formula, symmetry, system, method, average DOS within approximately ±0.4 eV of the Fermi level [states/eV per atom]
trigonal HfTe2 (hafnium(IV) telluride), No. 164, "neutral vacancy on the Hf sublattice, calculated in a cell of 27 atoms", LDA, 0.391